| Formula | Symmetry | Case | Theory | Surface energy [J/m²] |
|---|---|---|---|---|
| γ-magnesium orthogermanate | - | (2 1 1) surface | DFT-r2SCAN | 1.90 |
| Pt6Si5 | P21/m, no. 11 | (1 0 2) surface | DFT-r2SCAN | 1.65 |
| dihafnium nitride (Hf2N) | P42/mnm, no. 136 | (1 1 1) surface | DFT-r2SCAN | 2.19 |
| Ni3PtSi4 | P21/m, no. 11 | (0 1 2) surface, spin polarization neglected | DFT-r2SCAN | 1.56 |
| Nb4FeP | P4/nbm, no. 125 | (1 0 1) surface | DFT-r2SCAN | 2.57 |
| Ho(TeO3)Cl | Pnma, no. 62 | (0 1 1) surface | r²SCAN+rVV10 | 0.83 |
| Cu6Al5 | Cm, no. 8 | (1 1 2) surface | DFT-r2SCAN | 1.01 |
| Tl4SeI2 | Pbam | (011) surface | r²SCAN+rVV10 | 0.28 |
| Co4ZnSi3 | R3, no. 146 | (10-11) surface | DFT-r2SCAN | 2.02 |
| ZrGe2O6 | P42/mnm, no. 136 | (1 0 1) surface | DFT-r2SCAN | 0.59 |
| Rb3AuSn4 | Pmmn, no. 59 | (0 1 0) surface | DFT-r2SCAN | 0.22 |
| Mn2FeTaO6 | R3, no. 146 | (10-14) surface | r²SCAN+U | 1.04 |
| TiNiPt6 | P4/mmm, no. 123 | (0 0 1) surface | DFT-r2SCAN | 2.09 |
| A-site-ordered perovskite EuCu3Fe4O12 | - | (1 1 0) surface | DFT-r2SCAN | 1.11 |
| C2Te2F6 | P21/c, no. 14 | (1 1 -1) surface | r²SCAN+D4 | 0.10 |
| MgRh2P | Pnma, no. 62 | (1 1 0) surface | DFT-r2SCAN | 1.48 |